Calculated properties

a shorted capacitor of wurtzite AlN (0001) between Pt(111) electrodes (8 cation planes thick, fcc Pt strained to fit the film, single domain, with 1/3 F added for each outermost cation at its top interface) was studied in PBEsol with a finer k-mesh on r2SCAN+rVV10 geometries (remark: not checked against measurements; an electrode reconstructed; an interface reacted), where its energy difference between the polarities (polarized up minus down) equals -0.27 J/m².
a zero-bias junction of FE Hf0.5Zr0.5O2(001) (Pca2_1) with Ti-terminated TiN(111) on both sides (8 cation planes thick, ordered alloy, rock-salt TiN strained to fit the film, abrupt single-domain model, polarization counted from cubic fluorite, with Ta in place of all the outermost cations and 1/2 O added for each outermost cation at its top interface) was studied in PBEsol with a finer k-mesh on r2SCAN+rVV10 geometries (remark: not checked against measurements), where its energy difference between the polarities (polarized up minus down) equals -0.40 J/m².
Within r2SCAN+rVV10, a short-circuited SrRuO3/PbTiO3/SrRuO3 (001) capacitor with a tetragonal P4mm film and RuO2-terminated electrodes (17 cation planes thick, ending in PbO, cubic perovskite SrRuO3 strained to fit the film, abrupt single-domain model, with Ca in place of all the outermost cations at its top interface) (remark: not checked against measurements) is found to have an energy difference between the polarities (polarized up minus down) of -0.09 J/m² and a voltage on the top electrode that makes both polarities equally stable (to first order) of 0.07 V.
a zero-bias junction of FE Hf0.5Zr0.5O2(001) (Pca2_1) with O-terminated RuO2(100) on both sides (8 cation planes thick, ordered alloy, rutile RuO2 strained to fit the film, abrupt single-domain model, polarization counted from cubic fluorite, with 1/2 O removed and 1/2 N added for each outermost cation at its top interface) was studied in r2SCAN+rVV10 (remark: not checked against measurements; an electrode reconstructed; an energy is sensitive to spin), where its energy difference between the polarities (polarized up minus down) equals 0.36 J/m².